[LDA] rhombohedral CsBiSe2 (R-3m), lattice fixed to that of TlBiSe2: effective mass of electrons = 0.15 m_e
[PBE] D022 VAl3 (I4/mmm), +2% biaxial strain in the (001) plane (remark: doubtful): near-Fermi-level density of states (DOS, window half-width ≈ 0.2 eV) = 0.218 states/eV per atom
[PBE0] zinc-blende CdS, (111) biaxial strain, ε = +1%: calculated lowest direct bandgap = 2.778 eV; vs expt.: unstrained CdS (sphalerite, F-43m): band gap = 2.42 eV (298 K)
[r2SCAN] LiInO2 (I41/amd): volume per atom = 11 Å³/atom
[MS2] rutile SnO2 (P42/mnm), started as rutile (remark: doubtful: it includes the strain energy of another functional's geometry): formation energy = -1.8 eV per atom; vs expt.: formation enthalpy = -577.63 kJ/mol (tetragonal, 298 K)
[LDA] hexagonal Nb2MoN3 (P-6m2): formation energy = -1.3 eV per atom
[LDA] trigonal BaCd2P2 (P-3m1): formation energy = -0.6 eV per atom
[optB88-vdW] B2 MgRh (remark: doubtful): near-Fermi-level density of states (DOS, window half-width ≈ 0.2 eV) = 0.611 states/eV per atom, average band velocity magnitude at EF = 5.981 10⁵ m/s
[HSE06@PBE] RbYS2 (R-3m): calculated lowest direct bandgap = 4.059 eV
[PBEsol] cubic IrPd3 (Pm-3m): mass per unit volume = 14.80 g/cc, mean nearest-neighbour distance = 2.727 Å, lattice parameter a = 3.857 Å, Pd–neighbour distance averaged over the 12 closest atoms = 2.727 Å, Ir–neighbour distance averaged over the 12 closest atoms = 2.727 Å
[PBEsol] blue gold (AuIn2), uniaxial strain ε = -2% along [110]: ρ(300 K) = 8 μΩ·cm; vs expt.: unstrained AuIn2 (Fm-3m): resistivity = 6.3 μΩ cm (273 K)
[PBEsol] rhombohedral PtSnO2 (R-3m): C33 = 304.4 GPa, C44 = 17.58 GPa, directionally averaged bare plasma frequency = 4.508 eV, intraband plasma frequency ωp (E ∥ ab) = 5.235 eV, c-axis Drude plasma frequency = 2.484 eV, direction-averaged ρλ = 14.05 10⁻¹⁶ Ω m²